crystal  space group  system  functional  remark  result
bixbyite In2O3  Ia-3  C on O's site next to Ga on In's site, charge +4, C1 symmetry, further mode above the host's phonon bands: the highest of 5 calculated, largest on an O with 4 In as neighbours  r2SCAN meta-GGA  the defect has a further local mode, which wasn't calculated  harmonic frequency 1518 cm^-1
hydroxylated (101) face of α-cristobalite SiO2 with 4.9 OH nm⁻² present as single silanols  -  band of the bend of OH bonded to Hf (mixed with the Hf-O stretch of OH bonded to Hf; torsion of OH bonded to Si; the lower in wavenumber of 2 such; one mode per cell) at the reacting site before the step O-HfCl(OH)2* + H2O → O-Hf(OH)3* + HCl (earlier: HfCl4 binds at O-H and loses Cl as HCl, then H2O replaces the grafted group's Cl with OH, releasing HCl (twice)), cell area 1.6 nm²  rev-vdW-DF2  such values missed their lab check in r2SCAN+rVV10  harmonic vibrational frequency 503 cm^-1
bare MgO(100)  -  gain peak (mostly the C-H stretch of CH3 bonded to N; the highest in wavenumber of 3 such) in the infrared difference spectrum (after less before, reacting groups only, field normal to the surface, 20 cm-1 line width) of the step SiMe3(NMe2) → SiMe3* + NMe2*, cell area 1.4 nm²  r2SCAN+rVV10  such values missed their lab check in r2SCAN+rVV10; the product may have lower forms  harmonic vibrational frequency 3032 cm^-1
amorphous InGaZnO4 with 6.9 OH per nm²  -  band of the skeletal bend at Si bonded to two C, N and O (mixed with the skeletal bend at N bonded to two C and Si; In-O stretch of OH bonded to Ga and In; one mode per cell) at the reacting site before the step O-H* + O-SiMe2(NMe2)* → (O)2SiMe2* + HNMe2 (earlier: SiMe2(NMe2)2 binds at O-H and loses NMe2 as HNMe2), 1.2 nm² cell  GGA-PBEsol  such values missed their lab check in r2SCAN+rVV10; one small patch, and a learned potential made the glass; less sure, as it couples to atoms that were held  harmonic vibrational frequency 346 cm^-1
bare Ru(0001)  -  band of the rock of CH3 bonded to three Ru (the higher in wavenumber of 2 such; one mode per cell) at the reacting site after the step GaMe3 → GaMe2* + Me*, 1.0 nm² cell  rev-vdW-DF2  such values missed their lab check in r2SCAN+rVV10; the product may have lower forms  harmonic vibrational frequency 459 cm^-1
4H-silicon carbide  P6_3mc, hexagonal  Be_Si–F_i, 4H polytype, charge 0, Cs symmetry, local vibrational mode: the only one  PBEsol at r2SCAN's lattice  may lie within the host's longitudinal optical band  harmonic frequency 945 cm^-1
hexagonal lanthanum oxide  P-3m1, trigonal  N_O–Si_La, charge +3, at a 4-fold site of O, C1 symmetry, local vibrational mode: the 3rd highest of 5, mainly a stretch of O-Si  PBEsol at r2SCAN's lattice  its lab check passed, but had no case like this  harmonic frequency 828 cm^-1
amorphous Si3N4 surface carrying 4.3 × 10¹⁴ NH2/cm² and 4.3 × 10¹⁴ NH/cm²  -  band of the antisymmetric N-H stretch of weakly hydrogen-bonded NH2 bonded to Si (one mode per cell) at the reacting site after the step N-H* + HfCl4 → N-HfCl3* + HCl, cell area 1.2 nm²  r2SCAN+rVV10  such values missed their lab check in r2SCAN+rVV10; one small patch, and a learned potential made the glass; the product may have lower forms  harmonic vibrational frequency 3576 cm^-1; harmonic frequency of the deuterated isotopologue (D replacing H) 2636 cm^-1
diamond-cubic germanium  -  S_Ge–O_i, at the measured lattice, charge +2, Cs symmetry, local vibrational mode: the highest of 3, an asymmetric Ge-O-Ge stretch  HSE06 hybrid DFT  -  harmonic wavenumber for a supercell of 64 lattice sites with single-k-point sampling 879 cm^-1
OH-terminated α-Al2O3(0001) with 15.3 bridging OH nm⁻²  -  band of the bend of CH bonded to two C and Ru (the 4th highest in wavenumber of 5 such; 2 modes per cell) at the reacting site after the step O-H* + RuCp2 → O-Ru(C5H5)* + CpH, cell area 1.4 nm²  rev-vdW-DF2  such values missed their lab check in r2SCAN+rVV10; the product may have lower forms  intensity-weighted band center in the harmonic approximation 846 cm^-1
silicon (001) (clean, 2x1 reconstruction)  -  band of the scissor of AsH2 bonded to Si (one mode per cell) at the reacting site after the step AsH3(g) → AsH2* + H* (at the two atoms of one dimer (bare Si and bare Sn)), cell area 2.4 nm²  rev-vdW-DF2  the product may have lower forms  harmonic vibrational frequency 936 cm^-1
hydroxylated bixbyite Y2O3(111), with 3.1 bridging OH per nm²  -  band of the bend of OH bonded to three Y (the lower in wavenumber of 2 such; one mode per cell) at the reacting site after the step O-H* + MoO2Cl2 → O-MoO2Cl* + HCl, 1.9 nm² cell  rev-vdW-DF2  such values missed their lab check in r2SCAN+rVV10; the product may have lower forms  harmonic vibrational frequency 481 cm^-1
calcium fluoride (CaF2)  Fm-3m, cubic  Na_Ca–F_i, charge 0, Cs symmetry, local vibrational mode: the 3rd highest of 3, an asymmetric Na-F-Ca stretch  r2SCAN meta-GGA  the structure may be metastable in r2SCAN; the structure changed as it relaxed; less sure, as it changed much in a smaller cell; may lie within the host's longitudinal optical band  harmonic frequency 448 cm^-1
GaAs(110) with 1 ML OH atop surface Ga and 1 ML H atop surface As (one per site)  -  band of the torsion of OH bonded to Ga (the highest in wavenumber of 3 such; one mode per cell) at the reacting site after the step O-H* + MoO2Cl2 → O-MoO2Cl* + HCl, cell area 1.4 nm²  rev-vdW-DF2  the product may have lower forms  harmonic vibrational frequency 493 cm^-1
α-tin monoxide  P4/nmm, tetragonal  V_O–H_i, charge +1, Cs but nearly D2d symmetry, local vibrational mode: the highest of 3  RPBE at r2SCAN's lattice  the H fills the vacancy  harmonic wavenumber for a supercell of 72 lattice sites with single-k-point sampling 843 cm^-1
alpha-quartz GeO2  P3121  interstitial H, charge +1, C1 symmetry, local vibrational mode: the highest of 3, mainly a stretch of O-H  r2SCAN meta-GGA  rough, as the stretch pulls hard on its neighbours  harmonic frequency 3266 cm^-1; harmonic frequency with the defect's H replaced by D 2382 cm^-1; harmonic vibrational frequency with ¹⁸O substituted for ¹⁶O at an O site 0.99 Å from the defect H atom 3255 cm^-1
bare InAs(110)  -  band of the antisymmetric deformation of CH3 bonded to N (3 modes per cell) at the reacting site after the step SiMe3(NMe2) → SiMe3* + NMe2*, cell area 1.6 nm²  GGA-PBEsol  the product may have lower forms  intensity-weighted band center in the harmonic approximation 1416 cm^-1
hydroxylated monoclinic HfO2(-111), with 2.3 terminal OH and 2.3 bridging OH per nm²  -  band of the scissor of CH2 bonded to C and Ga (2 modes per cell) at the reacting site after the step O-H* + GaEt3 → O-GaEt2* + C2H6, 1.3 nm² cell  GGA-PBEsol  such values missed their lab check in r2SCAN+rVV10; the product may have lower forms  intensity-weighted band center in the harmonic approximation 1374 cm^-1
bare Mo(110)  -  band of the bend of CH bonded to two C and two Mo (the 3rd highest in wavenumber of 3 such; one mode per cell) at the reacting site after the step aniline → NHPh* + H* (aniline dissociates at a bond to H), 1.1 nm² cell  r2SCAN+rVV10  such values missed their lab check in r2SCAN+rVV10; the product may have lower forms  harmonic vibrational frequency 835 cm^-1
cubic indium phosphide  F-43m, cubic  P_In–H_i, charge +1, C3v symmetry, local vibrational mode: the 5th highest of 9 found about its light atoms, mostly of atoms other than the defect's H and P, 2-fold degenerate  r2SCAN meta-GGA  further local modes may be missing; may lie within the host's longitudinal optical band  harmonic frequency 352 cm^-1
clean AlAs(110)  -  band of the C-C stretch of CH3 bonded to C (the lower in wavenumber of 2 such; one mode per cell) at the reacting site after the step AsH2C(CH3)3(g) → AsHC(CH3)3* + H* (at two bonded surface atoms (bare Al and bare As)), 1.4 nm² cell  GGA-PBEsol  the product may have lower forms  harmonic vibrational frequency 813 cm^-1
rhombohedral LaAlO3  R-3c  N on O's site, charge +3, C1 symmetry, local vibrational mode: the highest of 3 found about its light atoms  r2SCAN meta-GGA  its lab check passed, but had no case like this  harmonic frequency 918 cm^-1; localised-mode wavenumber in the harmonic approximation for ¹⁵N rather than ¹⁴N on the defect's N site 908 cm^-1
zircon-type hafnium silicate  -  Si_Hf–Si_Hf, charge +2, C1 symmetry, local vibrational mode: the 4th highest of 4 found about its light atoms, in a phonon gap  r2SCAN meta-GGA  its lab check passed, but had no case like this; further local modes may be missing; may lie within the host's longitudinal optical band  harmonic frequency 708 cm^-1; harmonic vibrational frequency ω after ²⁸Si-to-³⁰Si isotopic substitution of the defect's two Si atoms 703 cm^-1
wurtzite GaN  P63mc  B on Ga's site next to Be on Ga's site, charge 0, Cs symmetry, local vibrational mode: the 5th highest of 11, in a phonon gap  r2SCAN meta-GGA  its lab check passed, but had no case like this  harmonic frequency 483 cm^-1; ω_harm (defect B: ¹¹B → ¹⁰B) 485 cm^-1
2H-molybdenum disulfide  -  C_S–Se_S, 2H polytype, at the measured lattice, charge 0, C3v symmetry, local vibrational mode: the 2nd highest of 3  HSE06 hybrid DFT  -  harmonic frequency 591 cm^-1
bare Rh(111)  -  band of the bend of CH bonded to two C and Rh (the 5th highest in wavenumber of 6 such; 2 modes per cell) at the reacting site before the step C5H5* + H* → CpH (earlier: CpH dissociates at a bond to H), 1.0 nm² cell  r2SCAN+rVV10  such values missed their lab check in r2SCAN+rVV10  intensity-weighted band center in the harmonic approximation 898 cm^-1
2H-WSe2  P63/mmc  O on Se's site next to Ta on W's site, 2H polytype, at the measured lattice, charge -1, Cs symmetry, local vibrational mode: the highest of 4  r2SCAN meta-GGA  -  harmonic frequency 521 cm^-1; harmonic frequency ω with the defect oxygen atom labeled as ¹⁸O instead of ¹⁶O 493 cm^-1
rutile SnO2  P42/mnm  In on Sn's site next to N on O's site, charge +3, C1 symmetry, local vibrational mode: the 2nd highest of 2 found about its light atoms, an asymmetric O-N-O stretch  RPBE at r2SCAN's lattice  its lab check passed, but had no case like this  harmonic frequency 839 cm^-1